With PBEsol, we obtain for the Co-Cu-Ag-Al compound Co4CuAgAl2 [#65] (+4.5% biaxial strain parallel to (001), zero out-of-plane strain) a net moment of 0.58 μB/atom.
Calculations on LaYGa2Ge2 (lanthanum yttrium gallium germanide) [#164] with PET-OMat-S (machine-learned potential) (remark: doubtful: this method may have relaxed the cell to another structure than the given one; without LO-TO splitting) yield a top optical phonon of 229 cm-1.
Calculations on the Ti-V-Cr compound Ti2V3Cr [#166] with HSE12s yield a density of states within about 0.2 eV of the Fermi level of 0.965 states/eV per atom.
Calculations on the Ta-Fe-Co-Pt compound Ta2FeCoPt4 [#65] with EAM (force field) yield a shear modulus (Hill average) of 55.25 GPa, a Young's modulus (Hill average) of 153.3 GPa, a Poisson's ratio (Hill average) of 0.387, a longitudinal speed of sound in a polycrystal of 4.085 km/s, a transverse speed of sound in a polycrystal of 1.752 km/s and an elastic Debye temperature of 241.8 K.
With r²SCAN, we obtain for CuYOSe [#129] a hole mass (harmonic mean over directions) of 0.659 m_e.
Calculations on PtSnS2Se2 [#12] (uniaxial [001] strain of +1.6%) with HSE06+D3(BJ) yield a computed band gap of 0.83 eV.
Calculations on BeAgAuGeS4 [I-4] with r2SCAN+rVV10 yield a computed smallest direct gap of 0.775 eV.
Calculations on HfNiRhIn [F-43m] with SevenNet-0 (machine-learned potential) yield a volume of 16.5 Å³/atom.
With PBEsol, we obtain for LuZrTi2P2 (lutetium zirconium titanium phosphide) [#107] ((001) in-plane biaxial strain of -0.75%) (remark: without LO-TO splitting) a top optical phonon of 362 cm-1.
Calculations on Ag2TlBiCl6 (silver thallium bismuth chloride) [#146] ((0001) in-plane biaxial strain of +2%) with r2SCAN+SOC yield an energy relative to the unstrained cell of 1.819 meV/atom and a mean in-plane stress, positive in tension of 0.523 GPa.
With rVV10, we obtain for CoSiSO2 [#26] (pressure: 4 GPa) a largest spin moment on one atom of 0.928 μB.
With MGGAC, we obtain for NaLiS (sodium lithium sulfide) [#216] (remark: doubtful) a mean electron mass of 0.41 m_e.
Calculations on the Fe-Co-Pd compound FeCo3Pd2 [#10] with PBEsol yield a volume of 12.1 Å³/atom.
With PBEsol, we obtain for MgZnO2 (magnesium zinc oxide) [#160] (pressure: 6 GPa) a volume of 11.3 Å³/atom.
Calculations on magnesium cyanamide [#62] (pressure: 6 GPa) with PET-OMat-S (machine-learned potential) yield a mean lattice thermal conductivity at 300 K of 16.80 W/(m K) and a mean lattice thermal conductivity at 300 K with a single isotope of each element of 17.34 W/(m K).
With SevenNet-l3i5 (machine-learned potential), we obtain for IrRuPt2O8 (iridium ruthenium platinum oxide) [#71] a shear modulus (Hill average) of 86.72 GPa, a Young's modulus (Hill average) of 232.4 GPa, a highest zone-centre vibration of the computed cell of 751.0 cm⁻¹, a Poisson's ratio (Hill average) of 0.340, a longitudinal speed of sound in a polycrystal of 5.983 km/s and a transverse speed of sound in a polycrystal of 2.945 km/s.